DFT results

CdZrCSe (11-20) (space group P3m1) (4.0 Å film) was studied in MACE-MPA-0 (machine-learned potential), where its surface formation energy equals 0.52 J m-2.
Within vdW-DF-cx, SrMg₂CO (11-20) (space group P3m1) (7.5 Å film) (remark: doubtful: it includes the strain energy of another functional's geometry) is found to have a surface formation energy of 1.17 J m-2.
When Al (Fm-3m) is measured, the mean surface energy is 1.08 J/m² (solid at melting point). alpha-Al (110) (8.5 Å film) was studied in PET-OMat-S (machine-learned potential), where its surface formation energy equals 0.92 J m-2.
The (11-20) surface of AgIn (space group P-6m2) (6.3 Å film) was studied in vdW-DF-cx (remark: doubtful: it includes the strain energy of another functional's geometry), where its surface formation energy equals 0.84 J m-2.
Al₂PAs (11-20) (space group R3m) (13.8 Å film) was studied in MACE-MPA-0 (machine-learned potential), where its surface formation energy equals 0.71 J m-2.
Within MACE-MPA-0 (machine-learned potential), HfNbO₄ (010) (space group Pmmn) (3.6 Å film) is found to have a surface formation energy of 0.86 J m-2.
HfTiS₄ (010) (space group Cmmm) (12.6 Å film) was studied in PBEsol, where its surface formation energy equals 0.40 J m-2.
Sr₂ZrTiO₆ (100) (space group I4/m) (8.5 Å film) was studied in rigid-ion Morse (force field), where its surface formation energy equals 1.72 J m-2.
Within PBEsol, B1 LiCl (110) (16.1 Å film) is found to have a surface formation energy of 0.38 J m-2.
The (11-20) surface of TiAs (space group P63/mmc) (3.6 Å film) was studied in PBEsol, where its surface formation energy equals 1.18 J m-2.
Within EAM (force field), Ti₂Ag (101) (space group I4/mmm) (11.4 Å film) is found to have a surface formation energy of 1.36 J m-2.
Within MEAM (force field), FeCo₃ (001) (space group C2/c) (6.1 Å film) is found to have a surface formation energy of 2.03 J m-2.
Sc₂In₂AlN₅ (010) (space group Imm2) (4.6 Å film) was studied in AM05 (remark: doubtful: it includes the strain energy of another functional's geometry), where its surface formation energy equals 1.06 J m-2.
CuPt-ordered Ga₂PAs (11-20) (6.0 Å film) was studied in PET-OMat-S (machine-learned potential), where its surface formation energy equals 0.66 J m-2.
Within SevenNet-l3i5 (machine-learned potential), chalcopyrite CdSnAs₂ (110) (8.6 Å film) is found to have a surface formation energy of 0.40 J m-2.
PtPdSi₂ (100) (space group Pmn2₁) (7.1 Å film) was studied in PBE, where its surface formation energy equals 1.38 J m-2.
zircon-type ScAsO₄ (110) (7.2 Å film) was studied in LDA (remark: doubtful: it includes the strain energy of another functional's geometry), where its surface formation energy equals 1.13 J m-2.
Within PBE, SrCo₂As₂ (101) (space group I4/mmm) (11.1 Å film) is found to have a surface formation energy of 0.91 J m-2.
CoSe (11-20) (space group P6₃/mmc) (3.5 Å film) was studied in PBE (remark: doubtful: it includes the strain energy of another functional's geometry), where its surface formation energy equals -0.10 J m-2.
Within MS2, C14 ZrAl₂ (10-10) (4.6 Å film) (remark: doubtful: it includes the strain energy of another functional's geometry) is found to have a surface formation energy of 1.81 J m-2.
zircon-type HfSiO₄ (110) (7.0 Å film) was studied in PBEsol, where its surface formation energy equals 1.39 J m-2.
Within PBE, trirutile-type MgTa₂O₆ (100) (4.8 Å film) is found to have a surface formation energy of 0.97 J m-2.
GaVC₂ (11-20) (space group R3m) (8.2 Å film) was studied in PET-OMat-S (machine-learned potential), where its surface formation energy equals 1.68 J m-2.
Within PET-MAD-S 1.6 (machine-learned potential), the (100) surface of AgCuIn4 (space group I422) (10.2 Å film) is found to have a surface formation energy of 0.59 J m-2.
Within PBE+D3, MgTe (10-10) (space group P6₃mc) (3.9 Å film) (remark: doubtful: it includes the strain energy of another functional's geometry) is found to have a surface formation energy of 0.43 J m-2.
Within r2SCAN, PtCu₂ (100) (space group I4/mmm) (6.9 Å film) is found to have a surface formation energy of 1.95 J m-2.
Ti₃CN₂ (100) (space group C2/m) (4.5 Å film) was studied in PBEsol, where its surface formation energy equals 3.69 J m-2.
Within PET-OMat-S+D3(BJ) (machine-learned potential), HgCdS₂ (10-10) (space group P6₃mc) (3.6 Å film) is found to have a surface formation energy of 0.37 J m-2.
CaCl2-type CaBr₂ (001) (8.6 Å film) was studied in PET-MAD-S 1.6 (machine-learned potential), where its surface formation energy equals 0.37 J m-2.
In₂PAs (11-20) (space group R-3m) (7.8 Å film) was studied in PBEsol, where its surface formation energy equals 0.66 J m-2.
Within MACE-MPA-0 (machine-learned potential), the (001) surface of NaScSi2O6 (space group C2/c) (7.7 Å film) is found to have a surface formation energy of 1.30 J m-2.
Ru₂GeSi (100) (space group P2₁) (9.5 Å film) was studied in PET-OMAD-S (machine-learned potential), where its surface formation energy equals 2.05 J m-2.